At the DD-PBE0 on HSE06 geometries level, the N_O–N_O center in ferroelectric orthorhombic HfO₂ (charge +1, spin 1/2, on the O site with 3 Hf at a mean 2.10 Å and the O site with 3 Hf at a mean 2.10 Å, about C1 symmetry, nucleus: O with 4 Hf at 2.11 to 2.25 Å, 3.14 Å from the atom with the most spin) (remark: the electron may be partly the host's own) shows an isotropic hyperfine parameter a for ¹⁷O of -3.79 MHz, an anisotropic ¹⁷O hyperfine coupling constant b (A∥ = a + 2b) of -1.50 MHz, a ¹⁷O C_Q of -0.92 MHz and a N↑ − N↓ in the atom's Voronoi cell of 0.006 electrons.

According to DD-PBE0 on HSE06 geometries, the point defect Au_Zr in monoclinic ZrO₂ (charge -2, spin 1/2, about C1 symmetry, nucleus: O with 2 Zr at 2.00 to 2.09 Å and 1 Au at 2.08 Å, 2.08 Å from the atom with the most spin) has an isotropic hyperfine parameter a for ¹⁷O of -70.5 MHz, an anisotropic ¹⁷O hyperfine coupling constant b (A∥ = a + 2b) of -17.7 MHz, a ¹⁷O C_Q of -3.66 MHz and a N↑ − N↓ in the atom's Voronoi cell of 0.110 electrons.

At the DD-PBE0 on HSE06 geometries level, Ir on Al's site in α-Al2O3 (space group R-3c) (charge +2, spin 1, about C1 symmetry, nucleus: O with 3 Al at 1.91 to 2.12 Å and 1 Ir at 1.96 Å, 1.96 Å from the atom with the most spin) shows an isotropic hyperfine parameter a for ¹⁷O of -4.33 MHz, an anisotropic ¹⁷O hyperfine coupling constant b (A∥ = a + 2b) of -6.16 MHz, a ¹⁷O C_Q of -4.88 MHz and a N↑ − N↓ in the atom's Voronoi cell of 0.060 electrons.